Calculated properties

PBEsol ΔSCF on r2SCAN geometries predicts that Mg on Ti's site next to interstitial H in rutile TiO2 (P42/mnm) (charge -1, atom: O with 1 H at 0.98 Å, 1 Mg at 2.07 Å and 2 Ti at 2.09 Å, 1.0 Å from the defect) (remark: such values missed their lab check) has an O 1s core-level shift relative to the perfect crystal of 1.38 eV.
r2SCAN ΔSCF gives an O atom (neighbours Ga at 1.89 Å (which has 4 O), Zn at 1.97 Å (3 O), Zn at 2.06 Å (4 O), Zn at 2.28 Å (5 O); 2.22 Å from the defect) at an O vacancy (charge +2; the missing O was bonded to 4 Zn; nearest metals Zn at 2.1 Å, Zn at 2.4 Å, Zn at 2.6 Å, Zn at 3.0 Å and Ga at 3.2 Å) in amorphous Ga-Zn oxide (Ga:Zn = 1:5) (remark: not checked against measurements; a learned potential made the glass; includes a lasting rearrangement of the glass; without the cell's charged background, about 0.2 eV higher per unit of positive charge) an oxygen 1s core-level binding energy minus its mean value in the film without defects of 0.77 eV.
HSE06 ΔSCF on r2SCAN geometries gives Sn on Hf's site next to Sr on Hf's site in monoclinic HfO2 (P21/c) (charge -2, atom: O with 1 Sn at 1.95 Å, 1 Hf at 2.03 Å and 1 Sr at 2.30 Å, 2.0 Å from the defect) (remark: such values missed their lab check) an O 1s XPS chemical shift vs. the equivalent site in the defect-free crystal of -0.85 eV and an O 1s core-level binding energy shift relative to the average over O sites in the perfect crystal of -1.11 eV.
r2SCAN ΔSCF on HSE06 geometries predicts that an O atom (bonded to 1 H at 0.98 Å, 1 Ga at 1.99 Å and 1 In at 2.18 Å; bonded to the added H; 5.4 Å into the amorphous InGaZn4O7 from the interface) at Si on Zn's site with added H (charge +3; 3.7 Å into the amorphous InGaZn4O7 from the interface) in a stack of a-HfO$_2$ on a-InGaZn$_4$O$_7$ (remark: atoms' shifts narrowly missed their lab check; one small model of the interface; includes a wider rearrangement of the stack) has a change in the same atom's O 1s binding energy on introducing the defect of 2.51 eV.
LAK ΔSCF on r2SCAN geometries gives an O atom (of a hydroxyl; neighbours Zn at 1.94 Å (which has 4 O), Zn at 2.07 Å (4 O), In at 2.30 Å (6 O); H at 0.985 Å; 0.99 Å from the defect) at an O vacancy holding two H (charge +2; as one H on metal and a hydroxyl; the missing O was bonded to 2 In and 2 Zn; nearest metals Zn at 1.9 Å, In at 2.2 Å, In at 2.5 Å, Zn at 2.6 Å and Ga at 3.3 Å) in amorphous 1:1:2 indium-gallium-zinc oxide (remark: a learned potential made the glass; without the cell's charged background, about 0.2 eV higher per unit of positive charge) an oxygen 1s core-level binding energy minus its mean value in the film without defects of 1.82 eV.
r2SCAN ΔSCF on r2SCAN+rVV10 geometries predicts that an O atom (bonded to H and C) of intact adsorbed phenol on p(2×2) asymmetric-dimer reconstruction of clean Si(100) (at a coverage of 0.85/nm²) (remark: not checked against measurements) has a core-level O 1s binding-energy shift (relative to O bonded to H and C in gaseous phenol) of -0.98 eV, an initial-state part of the O 1s shift (relative to O bonded to H and C in gaseous phenol) of 0.93 eV and a final-state (screening) part of the O 1s shift (relative to O bonded to H and C in gaseous phenol) of -1.91 eV.
r2SCAN ΔSCF on r2SCAN+rVV10 geometries predicts that an O atom (in C7H12NOZr; bonded to H and Zr; accepting 2 H bonds from O) of the adsorbed product of the step O-Zr(C5H5)(NMe2)2* + H2O → O-Zr(C5H5)(NMe2)(OH)* + HNMe2 (earlier: ZrCp(NMe2)3 binds at O-H and loses NMe2 as HNMe2) on hydroxylated hexagonal La$_2$O$_3$(0001) (10.0 OH/nm²) (at a coverage of 0.83/nm²) (remark: its lab check passed, but had no case like this; one of several forms of this termination; the surface is metastable, as it has a lower form; the substrate's O line converged slowly; the product may have lower forms; a little less sure, as it converged slowly) has an O 1s BE shift from the substrate signal of 2.49 eV and a final-state contribution to the O 1s core-level shift relative to the substrate peak of 1.37 eV.
LAK ΔSCF on r2SCAN geometries predicts that an O atom (neighbours Zn at 1.93 Å (which has 5 O), Ga at 1.94 Å (3 O), Zn at 2.10 Å (4 O), Zn at 2.10 Å (4 O); 3.27 Å from the defect) at an O vacancy (charge 0; the missing O was bonded to 2 Ga and 2 Zn; nearest metals Zn at 1.5 Å, Ga at 1.5 Å, Zn at 2.3 Å, Ga at 2.3 Å and Ga at 3.5 Å) in amorphous 1:3:2 indium-gallium-zinc oxide (remark: not checked against measurements; a learned potential made the glass) has an oxygen 1s core-level binding energy minus its mean value in the film without defects of -0.42 eV.